Calculated properties

- Eu2SmLiO4 (No. 62): r²SCAN rms displacement along one axis at 298 K (Li) 0.094 Å, rms displacement along one axis at 298 K (Sm) 0.066 Å, rms displacement along one axis at 298 K (Eu) 0.079 Å, rms displacement along one axis at 298 K (O) 0.086 Å
- BiSr3N (No. 221), n-type carriers: HSE06+SOC highest power factor over relaxation time (with a coefficient of at least 100 microvolt per K, 900 K) 29 ×10¹⁰ W/(m K² s)
- ordered In0.5Al0.5P (No. 115): r²SCAN (remark: signs depend on the cell's orientation) second-harmonic coefficient (d31) -31.8 pm/V
- Ba2GeTe2S2 (No. 11), at 300 K: r2SCAN+rVV10 lattice thermal conductivity within one 100 nm grain (a) 0.76 W/(m K), lattice thermal conductivity within one 100 nm grain (b) 1.2 W/(m K), lattice thermal conductivity within one 100 nm grain (c) 0.84 W/(m K)